DFT results

With r2SCAN+rVV10, we obtain for Mg/Ta co-substituted wurtzite AlN with cation-site fractions of 25% Mg and 12.5% Ta ((0001) film at 0% biaxial strain, one quasi-random Al30Mg12Ta6N48 cell) (remark: the same calculation in HSE06 missed its lab check) a calculated band gap E_g (counting any defect levels) of 1.9 eV.